tetragonal Pt14HfMg [P4/mmm, tetragonal], neutral B at an interstitial site (B_i), 32-site supercell, all Δμ = 0 relative to the elemental phases | DFT (PBEsol) | energy of formation: -0.38 eV
Bi2Sb2S3Te3, neutral S vacancy (V_S) (next to 1 Bi and 2 Sb) in a sheet, 20-site supercell, all Δμ = 0 relative to the elemental phases | HSE06 hybrid DFT (remark: doubtful: it includes the strain energy of another functional's geometry) | energy of formation: 1.16 eV
rhombohedral SnPbAg2Cl6 [R3, rhombohedral], neutral Cl vacancy (V_Cl) (site 1 of 2), 30-site supercell, all Δμ = 0 relative to the elemental phases | DFT (PBEsol) | energy of formation: 2.74 eV
tetragonal Ti2HfC2N [I4mm, tetragonal], neutral C vacancy (V_C) (next to 4 Hf and 2 Ti), 30-site supercell, all Δμ = 0 relative to the elemental phases | SevenNet-l3i5 (machine-learned potential) | energy of formation: 1.06 eV
monoclinic Zn5CdS4Se2 [Pm, monoclinic], neutral Zn vacancy (V_Zn) (site 3 of 5), 24-site supercell, all Δμ = 0 relative to the elemental phases | MACE-MPA-0+D3(BJ) (machine-learned potential) | energy of formation: 3.31 eV
rhombohedral Sn3Cu2Au [R-3c, rhombohedral], neutral Sn vacancy (V_Sn), 24-site supercell, all Δμ = 0 relative to the elemental phases | HSE06 hybrid DFT (remark: doubtful: it includes the strain energy of another functional's geometry) | energy of formation: 1.30 eV
LaTe2S, neutral Te vacancy (V_Te) in a sheet, 32-site supercell, all Δμ = 0 relative to the elemental phases | r2SCAN meta-GGA (remark: doubtful) | energy of formation: 0.50 eV
FrInO2 [I-42d], neutral Fr vacancy, 32-atom cell, from the pure elements | r2SCAN+D3(BJ) (remark: doubtful: it includes the strain energy of another functional's geometry) | energy of formation: 4.09 eV